r2SCAN+rVV10 run on La4TeS3 (space group P6_3/mmc) finished: elastic tensor component C11 = 116 GPa, elastic tensor component C12 = 54.8 GPa, elastic tensor component C13 = 62.5 GPa, elastic tensor component C33 = 118 GPa, elastic tensor component C44 = 63.2 GPa
r2SCAN+U run on KLiPuBr5 (space group C2/c) finished: average Bader volume of K = 23.9 Å3, average Bader volume of Li = 4.0 Å3, average Bader volume of Pu = 21.6 Å3, average Bader volume of Br = 44.8 Å3
r2SCAN+U run on Co2V2O7 (space group P2_1/c) finished: G-modulus = 50.9 GPa, Young's modulus E = 132 GPa, Poisson's ratio = 0.30, crystal density = 4.28 g/cm3, bulk modulus B = 108 GPa, universal elastic anisotropy (AU) = 0.12
r2SCAN+rVV10 run on PtC10N2H10Cl2 (space group P-1) finished: CB effective mass me* at 27° from the a* direction = 0.78 m_0, electron effective mass at 5° from [01−1] = 1.9 m_0, electron effective mass at 13° from [111] = 2.5 m_0
r²SCAN run on YNiBC (space group P4/nmm) finished: perceptual lightness L* = 75, CIELAB a* = -1, color parameter b* = 2, C* value in CIELAB color space = 2
r²SCAN run on SrDy2CuO5 (space group Pnma) (remark: 4f levels left out) finished: energy above hull (E_hull) = 29 meV/atom, crystal density = 7.77 g/cm3, total magnetic moment without the 4f contribution = 0.00 μB per formula unit
HSE run on SrAgScTe3 (space group P2_1/m) finished: computed E_gap = 1.00 eV
r²SCAN run on CoRh2InB (space group P4/mmm) finished: ε2^inter(3 eV) = 11, ε2^inter(5 eV) = 7.8